First-principles data

Calculations on V₄WO₁₃ (No. 25) (element: V) with DFT-r2SCAN yield a principal EFG component Vzz at V of -1.44 10²¹ V/m², a field-gradient asymmetry (Vxx − Vyy)/Vzz at the V nucleus of 0.44, a vanadium-51 quadrupolar coupling of 1.82 MHz and a frequency ν_NQR of the highest ⁵¹V NQR transition of 0.38 MHz.